First-principles data

According to r2SCAN+rVV10, a neutral In vacancy defect (VIn) in orthorhombic In4AsP3 in Amm2 (4e site (0.5, 0.25, 0.24), under In-rich conditions) (remark: ends as As on In's site beside a vacancy of As) has a defect formation enthalpy ΔH_f of 3.59 eV.

At the r2SCAN level, a neutral Mg vacancy defect (VMg) in tetragonal Sc2Mg2Cu2AuZn in P-4m2 (magnesium-rich environment) (remark: ends as Zn on Mg's site beside a vacancy of Zn) shows a defect formation enthalpy ΔH_f of 1.22 eV.

According to r2SCAN, a neutral Hf vacancy defect (VHf) in triclinic HfZrO4 in P-1 (hafnium-rich environment) has a defect formation enthalpy ΔH_f of 15.33 eV.

At the r2SCAN level, a neutral Nb vacancy defect (VNb) in trigonal Ba3MgNb2O9 in P-3m1 (niobium-rich environment) shows a defect formation enthalpy ΔH_f of 14.42 eV.